Calculated properties

Mo(Cr) Σ3 (112)/[1$\bar{1}$0] symmetric tilt grain boundary, bcc Mo host with Cr at the boundary, one segregated atom for every 0.73 nm² of boundary
functional: RPBE
remark: the same calculation in r2SCAN missed its lab check
segregation energy from a substitutional site in bulk Mo (negative if bound) (most stable site): -0.05 eV